Relaxed structures from a DFT study of the aqueous cleavage of the Si-C bond of SiF3-CH2Cl (a cluster model of a low-k film, as made or after a plasma) by acid hydrolysis with H3O⁺; 3 further explicit waters

They can include metastable forms and fragments. Learned potentials proposed many of the starting structures.

The reactants' complex (1 C, 1 Cl, 3 F, 11 H, 4 O and 1 Si atoms, charge +1, singlet), relaxed in B3LYP-D4 in a continuum of water:
21
pbc="F F F"
F 1.832 0.859 2.69
Si 0.508 1.304 1.933
F -0.629 0.222 2.202
F 0.011 2.604 2.715
C 0.77 1.716 0.153
Cl -0.752 2.41 -0.543
O 1.376 -1.344 0.789
O 0.078 -0.217 -3.07
O -0.493 -1.61 -0.975
O -2.643 -0.745 0.138
H 1.039 0.836 -0.442
H 1.559 2.473 0.05
H 1.361 -2.04 1.466
H 1.037 -0.106 -3.179
H 0.259 -1.524 -0.292
H -3.285 -1.453 0.311
H -0.277 0.686 -3.046
H -1.356 -1.266 -0.542
H -0.267 -1.027 -1.784
H -2.4 -0.404 1.014
H 2.272 -1.374 0.414

The products' complex (1 C, 1 Cl, 3 F, 11 H, 4 O and 1 Si atoms, charge +1, singlet), relaxed in B3LYP-D4 in a continuum of water:
21
pbc="F F F"
F -2.839 0.263 -1.389
Si -1.545 -0.21 -2.173
F -2.033 -1.4 -3.103
F -1.09 0.965 -3.133
C -0.966 1.658 1.383
Cl -0.716 2.644 -0.112
O 1.889 -0.847 1.649
O -0.29 -1.843 1.224
O -0.394 -0.701 -1.19
O 1.957 0.313 -0.83
H -0.049 1.09 1.568
H -1.177 2.347 2.208
H 1.845 -0.19 2.365
H 0.72 -1.406 1.477
H 2.046 -0.339 0.813
H -0.223 -2.813 1.181
H -0.483 -1.516 0.302
H 0.528 -0.279 -1.121
H 2.644 -0.006 -1.438
H 1.989 1.283 -0.886
H -1.812 0.986 1.205

An intermediate (1 C, 1 Cl, 3 F, 11 H, 4 O and 1 Si atoms, charge +1, singlet), relaxed in B3LYP-D4 in a continuum of water:
21
pbc="F F F"
F 2.102 -0.868 -0.976
Si 1.343 -1.176 0.442
F 2.808 -1.179 1.263
F -0.188 -1.035 -0.444
C 0.809 -2.943 0.824
Cl 1.888 -3.963 1.865
O -1.291 1.469 1.308
O 0.801 0.146 1.35
O -0.717 0.562 -2.305
O -1.356 2.688 -1.022
H 0.682 -3.492 -0.119
H -0.17 -2.925 1.322
H -0.406 0.875 1.309
H -1.354 1.964 0.429
H -2.065 0.878 1.372
H -0.473 -0.102 -1.572
H 1.41 0.465 2.035
H -0.955 1.455 -1.853
H 0.068 0.699 -2.869
H -2.218 3.063 -1.276
H -0.718 3.42 -1.083
